Simulation summary

## cesium ruthenium oxide (Cs₄RuO₄) (C2/m), (010) facet, 9.9 Å thin film
r²SCAN+rVV10 results
net moment: 0.22 μB/atom

## barium bismuth copper sulfide (BaBiCuS₃) (Cmcm)
optPBE-vdW results
median energy of the optical transitions: 4.117 eV

## Nb2Te3 (P21/m), (110) surface, 9.5 Å film
PBEsol results
surface energy: 1.12 J/m2

## niobium molybdenum selenide (NbMoSe₄), neutral Se vacancy (next to 2 Mo and 1 Nb) in a sheet, supercell size: 36 atoms
r²SCAN+D3(BJ)-ATM results
work function: 5.45 eV